Computed values

Q: What does optB88-vdW give for Ga2NAs (R3m)?
A: The mean density of states in a window of roughly ±0.2 eV centred on E$_F$ is 0.135 states/eV per atom.

Task: estimate the DFT (PBEsol) result for Ti$_3$Nb$_2$Cr$_3$N$_8$ (Pm, monoclinic) (+3.6% isotropic strain within the (010) plane).
Answer: V/N 9.7 Å^3/atom

Q: What does PET-OMat-S (machine-learned potential) give for LaNi2GaSi (I4mm)?
A: The enthalpy of formation is -0.66 eV atom⁻¹.

Q: What does EAM (force field) give for Pt$_2$AgCu$_5$ (Cmmm, orthorhombic) (-0.75% isotropic strain within the (010) plane)?
A: The V/N is 12.7 Å^3/atom.